Calculated properties

We ran r2SCAN on ZrZnCa$_{2}$S$_{5}$ (Pnma, #62) (no spin) and found that its E$_{form}$ is -1.9 eV per atom. When RuCo$_{3}$La$_{2}$ (R$\bar{3}$m, #166) (no spin) is calculated with r2SCAN, the E$_{form}$ is 0.1 eV per atom. We ran r²SCAN+rVV10 on ZrPS$_{4}$Cl (P$\bar{1}$, #2) and found that its E$_{form}$ is -1.1 eV per atom. When SnTa$_{4}$As$_{5}$ (Cm, #8) is calculated with r²SCAN+rVV10, the E$_{form}$ is -0.5 eV per atom.